Computed values

As measured, NiO (Fm-3m) has a formation enthalpy of -240.6 kJ/mol (298 K). vdW-DF3-opt2 gives bunsenite (nickel oxide) an E_f of -0.77 eV atom⁻¹.